Computed values

[PET-MAD-S 1.6 (machine-learned potential)] AlGaP2 in P-4m2: V/N = 20.4 Å^3/atom
[GGA-PBEsol] Hf3Ge2 in P4/mbm, Hf-site Zr (Zr_Hf) (4-fold site), 1-in-18 replacement (remark: doubtful: it includes the strain energy of another functional's geometry): substitution energy E_sub = -0.16 eV
[PET-OMat-S+D3(BJ) (machine-learned potential)] In2TeSe in R3m, neutral vacancy on the Te sublattice (V_Te), pure-element reservoirs, 28-atom supercell: formation energy = 1.55 eV
[GGA-PBEsol] WMoTe4 in P-6m2, Fe substituting for W, 1 in 4 (remark: doubtful: it includes the strain energy of another functional's geometry): substitution energy E_sub = 1.04 eV
[HSE06@PBE] CdTe, (110) film, about 14 Å thick: theoretical bandgap energy = 1.96 eV
[SevenNet-0+D3(BJ) (machine-learned potential)] Sb2S3 in C2/m: E_f = -0.36 eV/atom; vs experimental value: Sb2S3 (amorphous): formation enthalpy = -35.2 kcal/mol (298 K, orange form)
[GGA-PBEsol] (100) GaPO4 surface in I-4, thickness t = 9.9 Å: nearest-neighbor distance averaged over all atoms = 1.588 Å, z_max − z_min of the slab's atomic positions = 9.189 Å, minimum nearest-neighbour distance = 1.461 Å
[r²SCAN] (100) AgCuAl surface in I4mm, thickness t = 7.9 Å: surface energy = 1.44 J/m^2